{"formula": "BaSrZn", "sg": "I4mm", "case": "(103) surface, ending in half a plane of Sr over Zn and, on the other side, ending in half a plane of Sr over Ba", "xc": "r2SCAN", "mean surface energy γ [J/m^2]": 0.52, "isotropic part of the mean tensile surface stress [N/m]": 0.1}
{"formula": "monoclinic SnAg3Se2S2(20-1) slab", "sg": "C2", "case": "terminated by half a layer of Ag, with S beneath", "xc": "r²SCAN+rVV10", "mean surface energy γ [J/m^2]": 0.47, "isotropic part of the mean tensile surface stress [N/m]": 0.0}
{"formula": "cubic AlFe4Sc(100) slab", "sg": "F-43m", "case": "terminated by half a layer of Fe, with Al beneath and, on the other side, terminated by half a layer of Fe, with Sc beneath", "xc": "r2SCAN", "mean surface energy γ [J/m^2]": 2.01, "isotropic part of the mean tensile surface stress [N/m]": 0.8}
{"formula": "W3Al", "sg": "Pm-3n", "case": "(110) surface, ending in Al over W and, on the other side, ending in W over W and W", "xc": "r2SCAN", "mean surface energy γ [J/m^2]": 3.22, "isotropic part of the mean tensile surface stress [N/m]": 3.8}
{"formula": "monoclinic CdHg2Se3(010) slab", "sg": "Cc", "case": "HgCdSe2-terminated, with HgCdSe2 beneath and, on the other side, Hg2Se2-terminated, with HgCdSe2 beneath", "xc": "r²SCAN+rVV10", "mean surface energy γ [J/m^2]": 0.35, "isotropic part of the mean tensile surface stress [N/m]": 0.3}
{"formula": "tetragonal ZnCdGe2P4(001) slab", "sg": "I-4", "case": "terminated by half a layer of P, with ZnGe beneath and, on the other side, terminated by half a layer of P, with CdGe beneath", "xc": "r2SCAN", "mean surface energy γ [J/m^2]": 0.89, "offset of occupied surface levels above the VB edge [eV]": 0.13, "depth of empty surface states below the conduction band minimum [eV]": 0.51, "isotropic part of the mean tensile surface stress [N/m]": 1.2}
{"formula": "double perovskite MoMgBa2O6(100) slab", "case": "MgMoO4-terminated, with O beneath and, on the other side, O-terminated, with 2 Ba beneath", "xc": "r2SCAN", "mean surface energy γ [J/m^2]": 1.16, "offset of occupied surface levels above the VB edge [eV]": 1.00, "isotropic part of the mean tensile surface stress [N/m]": 1.9}
{"formula": "rhombohedral Al8ScCa3(10-11) slab", "sg": "R3m", "case": "terminated by half a layer of Al, with Ca, 3 Al, Ca, Al and Sc beneath and, on the other side, terminated by half a layer of Al, with Ca, 3 Al and Sc beneath", "xc": "r2SCAN", "mean surface energy γ [J/m^2]": 1.04, "isotropic part of the mean tensile surface stress [N/m]": 1.0}
{"formula": "cubic Mg23La6Sb(110) slab", "sg": "Fm-3m", "case": "La2Mg11Sb-terminated, with 2 Mg beneath and, on the other side, terminated by 2 Mg, with 2 La beneath", "xc": "r2SCAN", "mean surface energy γ [J/m^2]": 0.90, "isotropic part of the mean tensile surface stress [N/m]": 0.4}
{"formula": "tetragonal Sc11Si10(001) slab", "sg": "I4/mmm", "case": "terminated by half a layer of Sc, with Si beneath and, on the other side, terminated by half a layer of Sc, with Sc4Si8 beneath", "xc": "r2SCAN", "mean surface energy γ [J/m^2]": 1.51, "isotropic part of the mean tensile surface stress [N/m]": 1.0}
{"formula": "tetragonal Ga2CuZr(001) slab", "sg": "P4/mmm", "case": "ZrCu-terminated, with 2 Ga beneath and, on the other side, terminated by 2 Ga, with ZrCu beneath", "xc": "r2SCAN", "mean surface energy γ [J/m^2]": 1.97, "isotropic part of the mean tensile surface stress [N/m]": 2.1}
{"formula": "CaSnO3", "sg": "Imma", "case": "(101) surface, ending in Ca over 2 O and, on the other side, ending in O over Sn2O2", "xc": "r2SCAN", "mean surface energy γ [J/m^2]": 1.36, "offset of occupied surface levels above the VB edge [eV]": 0.16, "depth of empty surface states below the conduction band minimum [eV]": 1.06, "isotropic part of the mean tensile surface stress [N/m]": 1.4}
{"formula": "rhombohedral Rh9Y4Ge5(10-14) slab", "sg": "R-3m", "case": "Y-terminated, with Ge beneath and, on the other side, Y-terminated, with RhGe beneath", "xc": "r2SCAN", "mean surface energy γ [J/m^2]": 1.63, "isotropic part of the mean tensile surface stress [N/m]": 1.7}
{"formula": "monoclinic IrLa4Se2S(001) slab", "sg": "P2/m", "case": "terminated by 2 Se, with La beneath and, on the other side, La-terminated, with La and IrS beneath", "xc": "r²SCAN+rVV10", "mean surface energy γ [J/m^2]": 1.37, "isotropic part of the mean tensile surface stress [N/m]": -0.3}
{"formula": "cubic MgLa3O(100) slab", "sg": "Pm-3m", "case": "LaMg-terminated, with La2O beneath and, on the other side, La2O-terminated, with LaMg beneath", "xc": "r²SCAN+rVV10", "mean surface energy γ [J/m^2]": 0.99, "isotropic part of the mean tensile surface stress [N/m]": 0.9}
{"formula": "cubic Zn20Ru2Y(100) slab", "sg": "Fd-3m", "case": "terminated by 4 Zn, with Zn beneath and, on the other side, terminated by 2 Zn, with YZn4 beneath", "xc": "r2SCAN", "mean surface energy γ [J/m^2]": 1.40, "isotropic part of the mean tensile surface stress [N/m]": 0.9}
{"formula": "hexagonal W2SeS3(0001) slab", "sg": "P-6m2", "case": "Se-terminated, with W beneath and, on the other side, S-terminated, with W, S, S, W, S and S beneath", "xc": "r²SCAN+rVV10", "mean surface energy γ [J/m^2]": 0.20, "E_cleav [meV Å⁻²]": 25.2, "isotropic part of the mean tensile surface stress [N/m]": 0.0}
{"formula": "Nd3Pt7Sb4", "sg": "C2/m", "case": "(001) surface, ending in Pt over NdPt and, on the other side, ending in Pt over Sb", "xc": "r2SCAN", "mean surface energy γ [J/m^2]": 1.08, "isotropic part of the mean tensile surface stress [N/m]": 0.7}
{"formula": "BaAg2SnSe2S2", "sg": "C2", "case": "(22-1) surface, ending in Ag over Ba and, on the other side, ending in Se over Sn", "xc": "r²SCAN+rVV10", "mean surface energy γ [J/m^2]": 0.55, "isotropic part of the mean tensile surface stress [N/m]": 0.4}
{"formula": "tetragonal Ta4BaO6(101) slab", "sg": "P4/mmm", "case": "TaO2-terminated, with TaO2 and BaTa beneath and, on the other side, TaO2-terminated, with BaTa beneath", "xc": "r2SCAN", "mean surface energy γ [J/m^2]": 1.94, "isotropic part of the mean tensile surface stress [N/m]": 1.5}
{"formula": "YMgCu2", "sg": "P63/mmc", "case": "(10-11) surface, ending in Mg over Y and, on the other side, ending in Y over Cu", "xc": "r2SCAN", "mean surface energy γ [J/m^2]": 1.35, "isotropic part of the mean tensile surface stress [N/m]": 1.2}
{"formula": "LaCo2As2", "sg": "I4/mmm", "case": "(001) surface, ending in As over 2 Co and, on the other side, ending in La over As", "xc": "r2SCAN", "mean surface energy γ [J/m^2]": 1.05, "isotropic part of the mean tensile surface stress [N/m]": 0.6}
{"formula": "tetragonal Al4IrGe(101) slab", "sg": "I4_1/amd", "case": "terminated by 2 Al, with Ir beneath and, on the other side, Ge-terminated, with 2 Al beneath", "xc": "r2SCAN", "mean surface energy γ [J/m^2]": 1.41, "isotropic part of the mean tensile surface stress [N/m]": 1.0}
{"formula": "B2 ZnTb(111) slab", "case": "Tb-terminated, with Zn beneath and, on the other side, Zn-terminated, with Tb beneath", "xc": "r2SCAN", "mean surface energy γ [J/m^2]": 1.28, "isotropic part of the mean tensile surface stress [N/m]": 0.9}